Calculated properties

ScTi5N3 in C2/m by r2SCAN → ΔE_f -1.42 eV/atom
CuInHfSe3 in Cmcm, #63 by HSE06 → calculated smallest direct gap 1.14 eV, calculated fundamental gap including spin–orbit effects 1.09 eV
BaIr2Al9 in P6/mmm, #191 by r2SCAN → calculated density 5.45 g cm⁻³, energy relative to competing phases -33 meV/atom, cohesive energy (E_coh) 4.68 eV/atom, density of states at the Fermi level 0.13 per eV per atom
CoNi2OsIr4Pt2 in P4/mmm, #123 by r2SCAN → ΔE_f -0.04 eV/atom
Y7Cu16AuO32 in P1, #1 by HSE06 → ΔE_f -1.50 eV/atom
ZrMoN in P4/nmm, #129 by r2SCAN+rVV10 → bulk modulus B 262 GPa
Rb2Mg7Mo12O32 in R-3m, #166 by r2SCAN → largest atom-resolved magnetic moment 0.03 μ_B, saturation magnetic polarisation J_s 0.01 T, unsigned degree of spin polarisation at E_F 14 %
GeSi7 in Pmma, #51 by HSE06 → calculated smallest direct gap 1.03 eV, calculated fundamental gap including spin–orbit effects 1.00 eV